| compound | space group | system | method | A_iso(¹³C) [MHz] | ¹³C anisotropic hyperfine parameter b (A∥ = a + 2b) [MHz] | spin density integrated over the atom's Voronoi cell [electrons] |
|---|---|---|---|---|---|---|
| C | Fd3̄m | defect pair of boron at a substitutional site and boron at a substitutional site, charge -1, spin 1/2, about D3d symmetry, nucleus: C with 4 C at 1.53 to 1.55 Å, 2.54 Å from the atom with the most spin, mean of 12 alike | PBEsol on HSE06 geometries | -0.20 | 0.52 | 0.003 |